First-principles data

With PBEsol + Boltzmann transport with a constant mean free path, we obtain for orthorhombic LaSn [Cmcm] (relaxed using the r2SCAN functional, c the shortest axis and b the longest) (remark: the same calculation in r2SCAN missed its lab check; so anisotropic that a polycrystal's value can lie far from the mean) an ordinary weak-field Hall coefficient at 295 K (negative if electron-like) (field along a) of 0.531 ×10⁻¹⁰ m³/C, an ordinary weak-field Hall coefficient at 295 K (negative if electron-like) (field along b) of 2.99 ×10⁻¹⁰ m³/C, an ordinary weak-field Hall coefficient at 295 K (negative if electron-like) (field along c) of 3.67 ×10⁻¹⁰ m³/C and an ordinary weak-field Hall coefficient at 295 K (negative if electron-like) (averaged over directions) of 2.40 ×10⁻¹⁰ m³/C.
With LAK + Boltzmann transport with a constant mean free path, we obtain for hexagonal MgRh6P4 [P-6m2] (at the r2SCAN equilibrium geometry) (remark: the same calculation in r2SCAN missed its lab check; the mean Hall coefficient's sign depends on the scattering that is assumed) an ordinary weak-field Hall coefficient at 295 K (negative if electron-like) (field along a) of -3.37 ×10⁻¹⁰ m³/C, an ordinary weak-field Hall coefficient at 295 K (negative if electron-like) (field along c) of 6.72 ×10⁻¹⁰ m³/C and an ordinary weak-field Hall coefficient at 295 K (negative if electron-like) (averaged over directions) of -0.008 ×10⁻¹⁰ m³/C.
Calculations on NiAs-type NbS [P63/mmc] (at the r2SCAN equilibrium geometry) with r²SCAN + spin-orbit coupling + Boltzmann transport with a constant relaxation time (remark: the same calculation in r2SCAN missed its lab check on Hall coefficients for a constant mean free path; the lattice has imaginary phonons at 295 K in one or more functionals) yield an ordinary weak-field Hall coefficient at 295 K (negative if electron-like) (field along a) of -2.67 ×10⁻¹⁰ m³/C, an ordinary weak-field Hall coefficient at 295 K (negative if electron-like) (field along c) of -1.42 ×10⁻¹⁰ m³/C and an ordinary weak-field Hall coefficient at 295 K (negative if electron-like) (averaged over directions) of -2.25 ×10⁻¹⁰ m³/C.
Calculations on tetragonal NaAlGe [P4/nmm] (at the r2SCAN equilibrium geometry) with r²SCAN + spin-orbit coupling + Boltzmann transport with a constant mean free path (remark: the same calculation in r2SCAN missed its lab check; so anisotropic that a polycrystal's value can lie far from the mean) yield an ordinary weak-field Hall coefficient at 295 K (negative if electron-like) (field along a) of 275 ×10⁻¹⁰ m³/C, an ordinary weak-field Hall coefficient at 295 K (negative if electron-like) (field along c) of -23.8 ×10⁻¹⁰ m³/C and an ordinary weak-field Hall coefficient at 295 K (negative if electron-like) (averaged over directions) of 176 ×10⁻¹⁰ m³/C.
Calculations on orthorhombic Sr3In4Pb [Cmcm] (r2SCAN-relaxed structure, a < b < c) with LAK + Boltzmann transport with a constant relaxation time (remark: the same calculation in r2SCAN missed its lab check on Hall coefficients for a constant mean free path; the mean Hall coefficient's sign depends on the scattering that is assumed; so anisotropic that a polycrystal's value can lie far from the mean) yield an ordinary weak-field Hall coefficient at 295 K (negative if electron-like) (field along a) of -18.8 ×10⁻¹⁰ m³/C, an ordinary weak-field Hall coefficient at 295 K (negative if electron-like) (field along b) of 19.7 ×10⁻¹⁰ m³/C, an ordinary weak-field Hall coefficient at 295 K (negative if electron-like) (field along c) of 72.9 ×10⁻¹⁰ m³/C and an ordinary weak-field Hall coefficient at 295 K (negative if electron-like) (averaged over directions) of 24.6 ×10⁻¹⁰ m³/C.
With r²SCAN + Boltzmann transport with electron-phonon scattering, we obtain for hexagonal LiIr [P-6m2] (remark: this method missed its lab check on Hall coefficients for a constant mean free path; so anisotropic that a polycrystal's value can lie far from the mean; numerically unsure, as it hardly conducts in one direction) an ordinary weak-field Hall coefficient at 295 K (negative if electron-like) (field along a) of 0.585 ×10⁻¹⁰ m³/C, an ordinary weak-field Hall coefficient at 295 K (negative if electron-like) (field along c) of 2.22 ×10⁻¹⁰ m³/C and an ordinary weak-field Hall coefficient at 295 K (negative if electron-like) (averaged over directions) of 1.13 ×10⁻¹⁰ m³/C.
Calculations on AlB2-type MgB2 [P6/mmm] (at the r2SCAN equilibrium geometry) with PBEsol + Boltzmann transport with a constant relaxation time (remark: the same calculation in r2SCAN missed its lab check on Hall coefficients for a constant mean free path) yield an ordinary weak-field Hall coefficient at 295 K (negative if electron-like) (field along a) of -0.681 ×10⁻¹⁰ m³/C, an ordinary weak-field Hall coefficient at 295 K (negative if electron-like) (field along c) of 2.09 ×10⁻¹⁰ m³/C and an ordinary weak-field Hall coefficient at 295 K (negative if electron-like) (averaged over directions) of 0.242 ×10⁻¹⁰ m³/C.
With PBEsol + Boltzmann transport with a constant relaxation time, we obtain for Rh3Pb2Se2 [R-3m] (r2SCAN structure) (remark: the same calculation in r2SCAN missed its lab check on Hall coefficients for a constant mean free path; the mean Hall coefficient's sign depends on the scattering that is assumed) an ordinary weak-field Hall coefficient at 295 K (negative if electron-like) (field along a) of -0.964 ×10⁻¹⁰ m³/C, an ordinary weak-field Hall coefficient at 295 K (negative if electron-like) (field along c) of 2.77 ×10⁻¹⁰ m³/C and an ordinary weak-field Hall coefficient at 295 K (negative if electron-like) (averaged over directions) of 0.279 ×10⁻¹⁰ m³/C.
With PBEsol + Boltzmann transport with a constant relaxation time, we obtain for kotulskite (PdTe) [P63/mmc] (r2SCAN structure) (remark: the same calculation in r2SCAN missed its lab check on Hall coefficients for a constant mean free path; the mean Hall coefficient's sign depends on the scattering that is assumed) an ordinary weak-field Hall coefficient at 295 K (negative if electron-like) (field along a) of 1.89 ×10⁻¹⁰ m³/C, an ordinary weak-field Hall coefficient at 295 K (negative if electron-like) (field along c) of -1.09 ×10⁻¹⁰ m³/C and an ordinary weak-field Hall coefficient at 295 K (negative if electron-like) (averaged over directions) of 0.898 ×10⁻¹⁰ m³/C.
With PBEsol + Boltzmann transport with a constant mean free path, we obtain for cubic RhSn [P213] (at the r2SCAN equilibrium geometry) (remark: the same calculation in r2SCAN missed its lab check; the mean Hall coefficient's sign depends on the scattering that is assumed) an ordinary weak-field Hall coefficient at 295 K (negative if electron-like) of 22.7 ×10⁻¹⁰ m³/C.
With PBEsol + Boltzmann transport with electron-phonon scattering, we obtain for WC-type MoP (remark: the same calculation in r2SCAN missed its lab check on Hall coefficients for a constant mean free path) an ordinary weak-field Hall coefficient at 295 K (negative if electron-like) (field along a) of 0.995 ×10⁻¹⁰ m³/C, an ordinary weak-field Hall coefficient at 295 K (negative if electron-like) (field along c) of -3.57 ×10⁻¹⁰ m³/C, an ordinary weak-field Hall coefficient at 295 K (negative if electron-like) (averaged over directions) of -0.527 ×10⁻¹⁰ m³/C and a phonon-limited Hall mobility at 295 K (from the means over directions) of 5.3 cm²/(V s).
Calculations on FeB-type YPt [Pnma] (relaxed using the r2SCAN functional, b the shortest axis and a the longest) with r²SCAN + spin-orbit coupling + Boltzmann transport with a constant relaxation time (remark: the same calculation in r2SCAN missed its lab check on Hall coefficients for a constant mean free path; a component's sign depends on the scattering that is assumed) yield an ordinary weak-field Hall coefficient at 295 K (negative if electron-like) (field along a) of 1.62 ×10⁻¹⁰ m³/C, an ordinary weak-field Hall coefficient at 295 K (negative if electron-like) (field along b) of -2.65 ×10⁻¹⁰ m³/C, an ordinary weak-field Hall coefficient at 295 K (negative if electron-like) (field along c) of 1.36 ×10⁻¹⁰ m³/C and an ordinary weak-field Hall coefficient at 295 K (negative if electron-like) (averaged over directions) of 0.111 ×10⁻¹⁰ m³/C.
With PBEsol + Boltzmann transport with a constant relaxation time, we obtain for tetragonal Cr2B (at the r2SCAN equilibrium geometry) (remark: the same calculation in r2SCAN missed its lab check on Hall coefficients for a constant mean free path; the lattice has imaginary phonons at 295 K in one or more functionals; a component's sign depends on the scattering that is assumed; so anisotropic that a polycrystal's value can lie far from the mean) an ordinary weak-field Hall coefficient at 295 K (negative if electron-like) (field along a) of -1.93 ×10⁻¹⁰ m³/C, an ordinary weak-field Hall coefficient at 295 K (negative if electron-like) (field along c) of -1.93 ×10⁻¹⁰ m³/C and an ordinary weak-field Hall coefficient at 295 K (negative if electron-like) (averaged over directions) of -1.93 ×10⁻¹⁰ m³/C.
Calculations on orthorhombic La3Pd5Si [Imma] (structure optimized with r2SCAN, axes chosen so that b > c > a) with LAK + Boltzmann transport with a constant relaxation time (remark: the same calculation in r2SCAN missed its lab check on Hall coefficients for a constant mean free path) yield an ordinary weak-field Hall coefficient at 295 K (negative if electron-like) (field along a) of -14.1 ×10⁻¹⁰ m³/C, an ordinary weak-field Hall coefficient at 295 K (negative if electron-like) (field along b) of -6.65 ×10⁻¹⁰ m³/C, an ordinary weak-field Hall coefficient at 295 K (negative if electron-like) (field along c) of -8.19 ×10⁻¹⁰ m³/C and an ordinary weak-field Hall coefficient at 295 K (negative if electron-like) (averaged over directions) of -9.64 ×10⁻¹⁰ m³/C.
Calculations on hexagonal LuAuSi [P-6m2] (at the r2SCAN equilibrium geometry) with LAK + Boltzmann transport with a constant relaxation time (remark: the same calculation in r2SCAN missed its lab check on Hall coefficients for a constant mean free path; the mean Hall coefficient's sign depends on the scattering that is assumed) yield an ordinary weak-field Hall coefficient at 295 K (negative if electron-like) (field along a) of 33.4 ×10⁻¹⁰ m³/C, an ordinary weak-field Hall coefficient at 295 K (negative if electron-like) (field along c) of 94.5 ×10⁻¹⁰ m³/C and an ordinary weak-field Hall coefficient at 295 K (negative if electron-like) (averaged over directions) of 53.8 ×10⁻¹⁰ m³/C.
With r²SCAN + spin-orbit coupling + Boltzmann transport with a constant relaxation time, we obtain for cubic Au3Cd [Pm-3m] (at the r2SCAN equilibrium geometry) (remark: the same calculation in r2SCAN missed its lab check on Hall coefficients for a constant mean free path) an ordinary weak-field Hall coefficient at 295 K (negative if electron-like) of -0.257 ×10⁻¹⁰ m³/C.
With HSE06 + Boltzmann transport with a constant relaxation time, we obtain for Pd3Si [Pnma] (r2SCAN structure, axes c < a < b) (remark: the same calculation in r2SCAN missed its lab check on Hall coefficients for a constant mean free path) an ordinary weak-field Hall coefficient at 295 K (negative if electron-like) (field along a) of 11.6 ×10⁻¹⁰ m³/C, an ordinary weak-field Hall coefficient at 295 K (negative if electron-like) (field along b) of -10.9 ×10⁻¹⁰ m³/C, an ordinary weak-field Hall coefficient at 295 K (negative if electron-like) (field along c) of 7.83 ×10⁻¹⁰ m³/C and an ordinary weak-field Hall coefficient at 295 K (negative if electron-like) (averaged over directions) of 2.85 ×10⁻¹⁰ m³/C.
With PBEsol + Boltzmann transport with a constant mean free path, we obtain for B2 PdAl (at the r2SCAN equilibrium geometry) (remark: the same calculation in r2SCAN missed its lab check) an ordinary weak-field Hall coefficient at 295 K (negative if electron-like) of 0.645 ×10⁻¹⁰ m³/C.
With r²SCAN + Boltzmann transport with a constant relaxation time, we obtain for Lu4C7 [P21/c] (r2SCAN structure, axes a < c < b) (remark: this method missed its lab check on Hall coefficients for a constant mean free path; its Fermi surface is small, so slight doping could change this greatly; it has a gap, or nearly one, in some functional, so may be no metal; the mean Hall coefficient's sign depends on the scattering that is assumed; so anisotropic that a polycrystal's value can lie far from the mean) an ordinary weak-field Hall coefficient at 295 K (negative if electron-like) (averaged over directions) of -45.3 ×10⁻¹⁰ m³/C.
With LAK + Boltzmann transport with a constant relaxation time, we obtain for L12 LiAu3 (at the r2SCAN equilibrium geometry) (remark: the same calculation in r2SCAN missed its lab check on Hall coefficients for a constant mean free path; the mean Hall coefficient's sign depends on the scattering that is assumed) an ordinary weak-field Hall coefficient at 295 K (negative if electron-like) of 0.787 ×10⁻¹⁰ m³/C.
Calculations on TaNiP [Pnma] (r2SCAN structure, axes b < a < c) with LAK + Boltzmann transport with a constant mean free path (remark: the same calculation in r2SCAN missed its lab check) yield an ordinary weak-field Hall coefficient at 295 K (negative if electron-like) (field along a) of 19.1 ×10⁻¹⁰ m³/C, an ordinary weak-field Hall coefficient at 295 K (negative if electron-like) (field along b) of 37.2 ×10⁻¹⁰ m³/C, an ordinary weak-field Hall coefficient at 295 K (negative if electron-like) (field along c) of -10.1 ×10⁻¹⁰ m³/C and an ordinary weak-field Hall coefficient at 295 K (negative if electron-like) (averaged over directions) of 15.4 ×10⁻¹⁰ m³/C.
With HSE06 + Boltzmann transport with a constant relaxation time, we obtain for ScCu4In [F-43m] (r2SCAN structure) (remark: the same calculation in r2SCAN missed its lab check on Hall coefficients for a constant mean free path; the mean Hall coefficient's sign depends on the scattering that is assumed) an ordinary weak-field Hall coefficient at 295 K (negative if electron-like) of -184 ×10⁻¹⁰ m³/C.
Calculations on hexagonal AuCd3 [P63cm] (at the r2SCAN equilibrium geometry) with HSE06 + Boltzmann transport with a constant relaxation time (remark: the same calculation in r2SCAN missed its lab check on Hall coefficients for a constant mean free path) yield an ordinary weak-field Hall coefficient at 295 K (negative if electron-like) (field along a) of 1.92 ×10⁻¹⁰ m³/C, an ordinary weak-field Hall coefficient at 295 K (negative if electron-like) (field along c) of -0.297 ×10⁻¹⁰ m³/C and an ordinary weak-field Hall coefficient at 295 K (negative if electron-like) (averaged over directions) of 1.18 ×10⁻¹⁰ m³/C.
Calculations on L21 Ni2TiGa (at the r2SCAN equilibrium geometry) with LAK + Boltzmann transport with a constant mean free path (remark: the same calculation in r2SCAN missed its lab check; the lattice has imaginary phonons at 295 K in one or more functionals; the mean Hall coefficient's sign depends on the scattering that is assumed) yield an ordinary weak-field Hall coefficient at 295 K (negative if electron-like) of -0.143 ×10⁻¹⁰ m³/C.